[PBEsol] monoclinic CuCdGaS3 (Cm, No. 8): bulk modulus = 75 GPa
[SevenNet-0+D3(BJ) (machine-learned potential)] tetragonal Cs4RhO4 (I4/m, No. 87), substitutional fluorine impurity at the oxygen site, 1/16 substitution (remark: not the ground state): substitution energy = -2.24 eV
[AM05] hexagonal RhAl3 (P6_3/mmc, No. 194), substitutional nickel impurity at the aluminum site (3-fold site), 1/24 substitution: density of states within about 0.4 eV of the Fermi level = 0.226 states/eV per atom
[SG4] tetragonal Ca4Cu6AlInSn8 (I-42m, No. 121): volume = 21.6 Å³/atom
[MACE-MPA-0 (machine-learned potential)] triclinic ZnAl2SeTe3 (P1, No. 1): shear modulus (Hill average) = 19.81 GPa, Young's modulus (Hill average) = 50.08 GPa, Poisson's ratio (Hill average) = 0.264
[PBEsol] hexagonal CoCuSn2 (P-6m2, No. 187), (11-20) surface, thickness t = 10.0 Å: surface energy = 1.28 J/m2
[r²SCAN+D3(BJ)-ATM] rhombohedral Ca4PdO6 (R-3c, No. 167), substitutional sulfur impurity at the oxygen site, 1/24 substitution (remark: doubtful: it includes the strain energy of another functional's geometry): substitution energy = 2.78 eV
[r2SCAN] cubic Sc2CoGa (Fm-3m, No. 225), (110) surface, thickness t = 4.5 Å (remark: not the ground state): density of states within about 0.2 eV of the Fermi level = 0.761 states/eV per atom, largest spin moment on one atom = 0.505 μB